| Compound | Case | Functional | Shortest Sc bond length at the most stable site at the domain wall [Å] | net atomic charge of Sc from Bader analysis, most stable site at the DW [e] | Shortest bond length of Sc in the energetically favoured domain [Å] | Q<sub>B</sub>(Sc), lower-energy domain [e] |
|---|---|---|---|---|---|---|
| scandium substituting for aluminum at the 180-degree domain wall on (21-30) in wurtzite AlN | kinked IDB*, kink spacing 2½ cells, migrating by kink motion, charge state 0, one defect per 82 Å² of wall | r²SCAN+rVV10 | 2.03 | 1.89 | 2.04 | 1.88 |